Computed values

According to optB88-vdW//rev-vdW-DF2, MoO(NH2)(OH)* decomposition to MoO2(NH2)* + H* over Mo/N-terminated β-Mo2N(001) (remark: this method puts whole depositions too far uphill) has an energy of reaction with all species adsorbed separately of -0.61 eV.
According to a mean-field microkinetic model on r²SCAN+rVV10//rev-vdW-DF2 (worse than guessing on published processes), Ru(EtCp)2 + N2O thermal ALD of Ru on an Ru(0001) substrate (doses: 10 Pa for 2 s then 100 Pa for 10 s, with 5 s purges) (remark: this model missed its lab check; the model has no sink for the precursor's carbon, so any that stays limits growth) has a lower limit of the ALD temperature window (scanned from 50 to 400 °C) of 350 °C.
According to r²SCAN+rVV10, (Y_Hf, V_O) defect pair at the 180° domain wall parallel to (100) in the polar orthorhombic Pca2₁ phase of Hf0.5Zr0.5O2 (tetragonal pattern preserved, polar layers aligned, layered cation ordering along c, charge state +1, defect at (0, 0, 0) and (0.25, -0.25, -0.25) in the nonpolar parent cell, 3-fold coordinated O site, one defect per 51 Å² of wall area, wall motion with O remaining inside its cation tetrahedron) (remark: not checked against measurements; the wall slides freely from some places; the fixed cell favours places midway through a step; depends on the cell's width; uncorrected for its images' field, which can attract the wall) has an overall DW propagation barrier across the defect site (easier direction) of 0.928 eV and a highest overall energy barrier for domain-wall motion past the defect in the harder direction of 1.173 eV.
According to RPBE//rev-vdW-DF2, C36 NbZn2 (remark: not checked against measurements) has an E_f of -0.14 eV/atom.